According to PET-OMAD-S (machine-learned potential), Bi₃InSeTe₅ in Cm, No. 8 has a formation energy of -0.25 eV atom⁻¹. At the DFT (PBE) level, Rb₃K₃Cu₂O₂ in P4̄m2, No. 115 shows a formation energy of -0.40 eV atom⁻¹. According to LDA+SOC, Hg₄BeSeTe₄ in R3m, No. 160 (remark: doubtful: it includes the strain energy of another functional's geometry) has a formation energy of -0.15 eV atom⁻¹. At the rev-vdW-DF2 level, GeSb₂Te₄ in R3m, No. 160 shows a formation energy of -0.11 eV atom⁻¹. In the lab, GeSb2Te4 (layered tetradymite-like, R-3m) shows a formation enthalpy of -79.14 kJ/mol (298 K, silver-saturated, extrapolated from 455-505 K, EMF of galvanic cells). At the DFT (PBEsol) level, a two-dimensional structure of Ge₂P₂Te shows a formation energy of 0.15 eV atom⁻¹. According to DFT (PBE), Ti2GeSi in P4/mmm has a formation energy of -0.47 eV atom⁻¹. According to WC, ZrMoCN in R3m, No. 160 (remark: doubtful: it includes the strain energy of another functional's geometry) has a formation energy of -0.83 eV atom⁻¹. According to PBEsol+D3, Ag3Cu3Sn2 in Pmm2 (remark: doubtful: it includes the strain energy of another functional's geometry) has a formation energy of -0.04 eV atom⁻¹.